Calculated properties

Task: estimate the PBEsol+DMFT result for HfV3O6 [R-3] (-1.6% biaxial strain in the (0001) plane).
Answer: largest paramagnetic-state d-shell local moment at long times 0.000 μB and maximum short-time (τ = 0) d-shell moment 1.618 μB